Crystal  Space group  System  Method  Remark  Energy of substitution [eV]
GeSi₆  Cm  C_Ge (site 2 of 2), 1/6 substitution  SCAN  doubtful: it includes the strain energy of another functional's geometry  1.03
FeSi-type CoSi  -  Al_Si, 1/16 substitution  DFT (PBE)  -  0.11
SnAsSe₃  -  Ga_Sn in a sheet, 1/6 substitution  DFT (PBE)  doubtful: it includes the strain energy of another functional's geometry  0.32
KPd2O3  R-3m  Ba substituting for K, 1 in 8  DFT (PBEsol)  -  -1.67
GeSSe  C2  Ga_Ge, 1/12 substitution  PET-OMat-S (machine-learned potential)  -  -0.29
TiNbRu₄Al₂  P4/mmm  Ga_Al (site 1 of 2), 1/8 substitution  DFT (PBEsol)  -  0.50
WMo₂C₃  P-6m2  Hf_W, 1/4 substitution  DFT (PBEsol)  doubtful: it includes the strain energy of another functional's geometry  0.64
PtTe2  P-3m1  As substituting for Te, 1 in 18  DFT (PBE)  -  0.26
Zr₅Al₂C₃  C2/m  B_C (site 1 of 2), 1/9 substitution  DFT (PBEsol)  -  1.30
orthorhombic SiS₂  Ibam  As_S, 1/24 substitution  MACE-MPA-0+D3(BJ) (machine-learned potential)  -  1.87
ordered Ga₀.₄Al₀.₆As  Cm  Si_Ga (site 2 of 2), 1/6 substitution  PET-OMAD-S (machine-learned potential)  -  0.75
layered LiCoO₂  -  Pb_Co, doped at 1 in 13, biaxially strained by +2% in the (0001) plane  r2SCAN meta-GGA  doubtful: it includes the strain energy of another functional's geometry  7.46